Pb₂CdUO₈ in Cmmm by r2SCAN shifted to the HSE06 gap -> calculated E_onset − E_g 0.54 eV, direct-transition absorption onset at α = 10 × 10⁴ cm⁻¹ 3.67 eV, optical absorption coefficient for vertical transitions at a wavelength of 589 nm 0.00 per μm, photovoltaic efficiency limit of a 0.5 μm film from direct optical transitions 3.4 %
LaScTcO₆ in C2 by r2SCAN shifted to the HSE06 gap -> calculated E_onset − E_g 0.04 eV, direct-transition absorption onset at α = 10 × 10⁴ cm⁻¹ 1.83 eV, optical absorption coefficient for vertical transitions at a wavelength of 589 nm 16 per μm, photovoltaic efficiency limit of a 0.5 μm film from direct optical transitions 19.6 %